Calculated properties

Hf3ZrTiSe10 [#8], two-dimensional crystal, 1L nanosheet by rVV10 -> cleavage energy Ecl 0.40 J/m2
Pt2Ag3 [#10] by r2SCAN+SOC -> electronic DOS in a window of about ±0.4 eV centered on the Fermi energy 0.478 states/eV per atom
BiSeBr, neutral vacancy on the Bi sublattice in a sheet, 36-atom simulation cell by hybrid DFT (HSE06) (remark: doubtful) -> conduction band minimum below the vacuum level 6.26 eV
LuSF(11-20) surface [#166], 3.9 Å thick film by DFT (r2SCAN) -> surface energy 0.58 J/m2
ScHfTi2Sb2(100) surface [#107], 5.9 Å thick film by r2SCAN+SOC -> electron work function 3.83 eV
Sr3Ca4, (101) slab, film thickness ~9 Å, {710}-oriented with respect to the parent cubic axes, La in place of the outermost Ca by DFT (PBEsol) -> electronic DOS in a window of about ±0.2 eV centered on the Fermi energy 1.980 states/eV per atom
Ga2Al3PAs4 [#160] by HISS -> theoretical lowest direct bandgap 2.358 eV
Y3BiO3 [#2], Se on the O site (site 3 of 3), site fraction 1/12 by hybrid DFT (HSE06) -> theoretical largest gap near EF 0.713 eV, theoretical HOMO-LUMO gap 0.713 eV
Be2Zn3Se5(11-20) surface [#160], 7.7 Å thick film by hybrid DFT (HSE06) -> theoretical bandgap energy 3.34 eV
chalcopyrite CdSiP2 by DFT-LDA -> mean atomic volume 20.5 A^3/atom
InAlP2 [#8], Ge on the P site (site 1 of 6), site fraction 1/18 by hybrid DFT (HSE06) (remark: doubtful) -> energy of substitution 2.16 eV
Ba3In5 [P63/mmc], Zn substituting for In (3-fold site), 1 in 20 by hybrid DFT (HSE06) -> electronic DOS in a window of about ±0.4 eV centered on the Fermi energy 0.415 states/eV per atom
InGaAl5P7 [#160], neutral antisite P on the Al sublattice (site 3 of 5), 42-atom supercell, elemental reference states by DFT (r2SCAN) (remark: doubtful: it includes the strain energy of another functional's geometry) -> defect formation enthalpy ΔHf 3.46 eV
Au4Cu [#139] by DFT (r2SCAN) -> electronic DOS in a window of about ±0.2 eV centered on the Fermi energy 0.261 states/eV per atom
C40 CrSi2 [P6222], Cl substituting for Si, 1 in 18 by DFT-LDA -> theoretical HOMO-LUMO gap 0.000 eV
PdPtNi2SiGe [#11] by DFT (PBEsol) -> electronic DOS in a window of about ±0.4 eV centered on the Fermi energy 0.237 states/eV per atom, ΔH_mix relative to PdPtNi2Ge2 (P21/m) and PdPtNi2Si2 (P21/m) -0.696 meV/atom
Sc4PtNi2Au(10-10) surface [#166], 5.3 Å thick film by HSE03 (remark: doubtful: it includes the strain energy of another functional's geometry) -> surface energy 1.40 J/m2
Fe3WB4 [Pc] by MACE-MPA-0 (machine-learned potential) -> shear modulus (VRH average) 125.1 GPa, isotropic Young's modulus in the Voigt–Reuss–Hill (VRH) scheme 316.6 GPa, Γ-point frequency of the computational cell's topmost phonon branch 725.2 cm-1, ΔH_mix relative to WB (I41/amd) and FeB (I41/amd) 106.5 meV/atom, polycrystalline Poisson's ratio ν (Hill average) 0.265, longitudinal wave velocity of the polycrystalline aggregate 6.415 km s⁻¹
Co5RuGe2Si [Amm2] by optB88-vdW (remark: doubtful: it includes the strain energy of another functional's geometry) -> formation energy per atom -0.11 eV per atom
CaCu2O3 [Pmmn], Cl substituting for O (4-fold site), 1 in 24 by hybrid DFT (HSE06) (remark: doubtful: the cells may differ in a second way, such as a distortion that only some of them made, so their differences needn't come from the stated change) -> energy of substitution 0.64 eV
In3Al2AsSb4 [I-4m2], (100) surface, 6.7 Å film by DFT (r2SCAN) -> valence band maximum below the vacuum level 4.78 eV
BaLa8Ir4(110) surface [#12], 8.2 Å thick film by vdW-DF2 -> electron work function 1.96 eV
MgPbP2 [#122] by GW (G0W0@HSE06) -> theoretical bandgap energy 1.31 eV
PdNi4(100) surface [#12], 10.8 Å thick film by DFT-LDA -> electronic DOS in a window of about ±0.2 eV centered on the Fermi energy 1.743 states/eV per atom, spin polarization near EF -77.66 %, highest spin moment of any atom 0.756 μ_B